DFT results

[DD-PBE0 on HSE06 geometries] monoclinic hafnia, substitutional iridium on the hafnium site, +2 charge state, S = 3/2, symmetry close to C1 (remark: the ground state is unsure): total hafnium spin population = 0.02 electrons, total iridium spin population = 1.62 electrons, total oxygen spin population = 1.35 electrons
[PBEsol on HSE06 geometries] zircon-type hafnium silicate, silicon-site vacancy, q = +2, S = 2, approx. Cs point group (remark: a lower, rearranged state exists; the state is in doubt): total hafnium spin population = -0.05 electrons, total oxygen spin population = 4.05 electrons, total silicon spin population = -0.01 electrons
[r²SCAN on HSE06 geometries] baddeleyite (zirconium dioxide), complex of substitutional hafnium on the zirconium site and substitutional magnesium on the zirconium site, -1 charge state, S = 1/2, symmetry close to C1 (remark: this charge is never the stable one): total hafnium spin population = -0.01 electrons, total magnesium spin population = 0.00 electrons, total oxygen spin population = 1.04 electrons, total zirconium spin population = -0.02 electrons
[HSE06] ordered Hf0.5Zr0.5O2 (Pc), complex of substitutional tungsten on the hafnium site and a zirconium-site vacancy, polar orthorhombic phase, alternating Hf/Zr (001) layers, charge state -3, S = 1/2, approximately C1 symmetry: total hafnium spin population = 0.01 electrons, total oxygen spin population = 0.20 electrons, total tungsten spin population = 0.77 electrons, total zirconium spin population = 0.03 electrons